Calculated properties

cleavage of the Mo–O bond by HF in water for the MoO<sub>2</sub>(OH)-OMoO<sub>2</sub>OH cluster model of MoO<sub>3</sub>, 3 further explicit waters, etchant at 1 mol/L, a path on which the metal first binds the new group | ωB97M-V/C-PCM//B3LYP-D4 (remark: this method missed its lab check; includes the metal's uptake of water; the metal may hold too few waters; forms with a further bridge, which can be much lower, were left out) | Gibbs energy of the reactant complex relative to the separated reactants (25 °C) 0.1 kJ/mol | Gibbs energy of the first transition state relative to the separated reactants (Mo-F forms and H transfer, 25 °C) 19.0 kJ/mol | Gibbs energy of the second transition state relative to the separated reactants (Mo-O breaks and H transfer, 25 °C) -8.9 kJ/mol | Gibbs energy of the product complex relative to the separated reactants (25 °C) 0.5 kJ/mol
NH<sub>4</sub>⁺-assisted Si–O cleavage by aqueous HF<sub>2</sub>⁻ in the Si(OSiH<sub>3</sub>)<sub>3</sub>-OSiH<sub>3</sub> model of SiO<sub>2</sub>, 3 further explicit waters, etchant at 1 mol/L, its parts already together, associative path | ωB97M-V/C-PCM//B3LYP-D4 (remark: this method missed its lab check) | Gibbs energy of the reactant complex relative to the separated reactants (25 °C) 42.5 kJ/mol | Gibbs energy of the first transition state relative to the separated reactants (Si-F forms, 25 °C) 64.8 kJ/mol | Gibbs energy of the intermediate relative to the separated reactants (adduct, 25 °C) 46.0 kJ/mol | Gibbs energy of the second transition state relative to the separated reactants (Si-O breaks and 2 H transfers, 25 °C) 69.2 kJ/mol | Gibbs energy of the product complex relative to the separated reactants (25 °C) 21.9 kJ/mol
the aqueous cleavage of the Si-C bond of Si(OH)3-C2H5 (a cluster model of a low-k film, as made or after a plasma) by HF2⁻, 3 further explicit waters, etchant at 1 mol/L, associative path | PBE0-D3(BJ)/SMD//B3LYP-D4 (remark: this method missed its lab check) | Gibbs energy of the reactant complex relative to the separated reactants (25 °C) 6.0 kJ/mol | Gibbs energy of the first transition state relative to the separated reactants (Si-F forms, 25 °C) 69.7 kJ/mol | Gibbs energy of the intermediate relative to the separated reactants (adduct, 25 °C) 54.0 kJ/mol | Gibbs energy of the second transition state relative to the separated reactants (Si-C breaks and H transfer, 25 °C) 161.1 kJ/mol | Gibbs energy of the product complex relative to the separated reactants (25 °C) -90.2 kJ/mol
OH⁻-mediated Sc–O bond scission in the Sc<sub>2</sub>O<sub>3</sub> model cluster ScCl<sub>2</sub>(H<sub>2</sub>O)-OSc(OH)<sub>2</sub>(H<sub>2</sub>O) in water, 3 further explicit waters, etchant at 1 mol/L, hydrolysis | PBE0-D3(BJ)/SMD//B3LYP-D4 (remark: this method missed its lab check; includes the metal's uptake of water; the metal may hold too few waters; forms with a further bridge, which can be much lower, were left out) | Gibbs energy of the reactant complex relative to the separated reactants (25 °C) -106.1 kJ/mol | Gibbs energy of the transition state relative to the separated reactants (Sc-O breaks, 25 °C) -62.7 kJ/mol | Gibbs energy of the product complex relative to the separated reactants (25 °C) -78.7 kJ/mol
the aqueous cleavage of the Cd-Se bond of Cd(OH)(H2O)2-SeH (a cluster model of CdSe) by HF, 3 further explicit waters, etchant at 1 mol/L, a path on which the metal first binds the new group | ωB97M-V/C-PCM//B3LYP-D4 (remark: this method missed its lab check; includes the metal's uptake of water; the metal may hold too few waters) | Gibbs energy of the reactant complex relative to the separated reactants (25 °C) -54.9 kJ/mol | Gibbs energy of the first transition state relative to the separated reactants (Cd-F forms, 25 °C) -39.2 kJ/mol | Gibbs energy of the intermediate relative to the separated reactants (with the bond whole and a new group other than water on the metal, 25 °C) -50.3 kJ/mol | Gibbs energy of the second transition state relative to the separated reactants (Cd-O forms and Cd-Se breaks, 25 °C) 9.4 kJ/mol | Gibbs energy of the product complex relative to the separated reactants (25 °C) 2.7 kJ/mol
the aqueous cleavage of the Ga-N bond of GaF2(H2O)-NHGa(OH)2(H2O) (a cluster model of GaN) by acid hydrolysis with H3O⁺, 3 further explicit waters, etchant at 1 mol/L, hydrolysis | LC-ωPBE-D3(BJ)/SMD//B3LYP-D4 (remark: this method missed its lab check; includes the metal's uptake of water; the metal may hold too few waters; forms with a further bridge, which can be much lower, were left out) | Gibbs energy of the reactant complex relative to the separated reactants (25 °C) -13.0 kJ/mol | Gibbs energy of the transition state relative to the separated reactants (Ga-N breaks and H transfer, 25 °C) 64.3 kJ/mol | Gibbs energy of the product complex relative to the separated reactants (25 °C) -40.3 kJ/mol
silicon nitride wet-etch step in which H2O cleaves the Si-N bond of the model cluster SiF<sub>3</sub>-NHSiH<sub>3</sub> in aqueous solution, 4 further explicit waters, in pure water, associative path | DLPNO-CCSD(T)/CBS//B3LYP-D4 plus ωB97M-V/SMD solvation (remark: this method missed its lab check) | Gibbs energy of the reactant complex relative to the separated reactants (25 °C) 27.6 kJ/mol | Gibbs energy of the first intermediate relative to the separated reactants (adduct, 25 °C) 21.0 kJ/mol | Gibbs energy of the second intermediate relative to the separated reactants (adduct, 25 °C) 22.4 kJ/mol | Gibbs energy of the third transition state relative to the separated reactants (H transfer, 25 °C) 23.2 kJ/mol | Gibbs energy of the third intermediate relative to the separated reactants (adduct, 25 °C) -3.0 kJ/mol | Gibbs energy of the product complex relative to the separated reactants (25 °C) -32.5 kJ/mol
aqueous HO<sub>2</sub>⁻ etch step that breaks the Zr-O bond of the ZrO<sub>2</sub> model cluster Zr(OH)<sub>3</sub>-OZr(OH)<sub>3</sub> but not the etchant's O-O bond, 3 further explicit waters, etchant at 1 mol/L, a path on which the metal first binds the new group | ωB97M-V/C-PCM//B3LYP-D4 (remark: this method missed its lab check; includes the metal's uptake of water; the metal may hold too few waters; forms with a further bridge, which can be much lower, were left out) | Gibbs energy of the reactant complex relative to the separated reactants (25 °C) -142.0 kJ/mol | Gibbs energy of the first transition state relative to the separated reactants (Zr-O forms, 25 °C) -128.6 kJ/mol | Gibbs energy of the first intermediate relative to the separated reactants (with the bond whole and a new group other than water on the metal, 25 °C) -180.2 kJ/mol | Gibbs energy of the second intermediate relative to the separated reactants (with the bond whole and a new group other than water on the metal, 25 °C) -177.5 kJ/mol | Gibbs energy of the third transition state relative to the separated reactants (H transfer, 25 °C) -138.8 kJ/mol | Gibbs energy of the third intermediate relative to the separated reactants (with the bond whole and a new group other than water on the metal, 25 °C) -192.9 kJ/mol
the aqueous cleavage of the Si-O bond of Si(OSiH3)(CH3)2-OSiH3 (a cluster model of a low-k organosilicate) by HF with HCl, 3 further explicit waters, etchant at 1 mol/L, its parts already together, associative path | r2SCAN-D4/SMD//B3LYP-D4 (remark: this method missed its lab check) | Gibbs energy of the reactant complex relative to the separated reactants (25 °C) 30.5 kJ/mol | Gibbs energy of the first transition state relative to the separated reactants (Si-F forms and 3 H transfers, 25 °C) 77.7 kJ/mol | Gibbs energy of the intermediate relative to the separated reactants (adduct, 25 °C) 75.3 kJ/mol | Gibbs energy of the product complex relative to the separated reactants (25 °C) 20.4 kJ/mol
oxidation by aqueous H<sub>2</sub>SO<sub>5</sub> of the Si-Si bond at a (100)-like SiF<sub>2</sub>-Si edge site of the H-terminated Si10 cage model of silicon, 3 further explicit waters, etchant at 1 mol/L, its parts already together, multistep oxidation | PBE0-D3(BJ)/SMD//B3LYP-D4 (remark: this method missed its lab check) | Gibbs energy of the reactant complex relative to the separated reactants (25 °C) 35.1 kJ/mol | Gibbs energy of the first transition state relative to the separated reactants (Si-O forms and H transfer, 25 °C) 75.6 kJ/mol | Gibbs energy of the intermediate relative to the separated reactants (adduct, 25 °C) 67.5 kJ/mol | Gibbs energy of the second transition state relative to the separated reactants (Si-O forms, Si-Si breaks, O-O breaks and H transfer, 25 °C) 78.1 kJ/mol | Gibbs energy of the product complex relative to the separated reactants (25 °C) -473.0 kJ/mol
the aqueous cleavage of the Si-O bond of Si(OH)2F-OSiH3 (a cluster model of SiO2) by OH⁻, 4 further explicit waters, etchant at 1 mol/L, associative path | ωB97M-V/C-PCM//B3LYP-D4 (remark: this method missed its lab check) | Gibbs energy of the reactant complex relative to the separated reactants (25 °C) -32.5 kJ/mol | Gibbs energy of the first transition state relative to the separated reactants (Si-O forms and 2 H transfers, 25 °C) 18.1 kJ/mol | Gibbs energy of the intermediate relative to the separated reactants (adduct, 25 °C) -28.8 kJ/mol | Gibbs energy of the second transition state relative to the separated reactants (Si-O breaks, 25 °C) 10.8 kJ/mol | Gibbs energy of the product complex relative to the separated reactants (25 °C) -25.6 kJ/mol
OH⁻-mediated Sn–O bond scission in the SnO<sub>2</sub> model cluster SnF<sub>3</sub>-OSn(OH)<sub>3</sub> in water, 3 further explicit waters, etchant at 1 mol/L, hydrolysis | PBE0-D3(BJ)/SMD//B3LYP-D4 (remark: this method missed its lab check; includes the metal's uptake of water; the metal may hold too few waters; forms with a further bridge, which can be much lower, were left out) | Gibbs energy of the reactant complex relative to the separated reactants (25 °C) -223.6 kJ/mol | Gibbs energy of the transition state relative to the separated reactants (Sn-O breaks, 25 °C) -155.5 kJ/mol | Gibbs energy of the product complex relative to the separated reactants (25 °C) -188.8 kJ/mol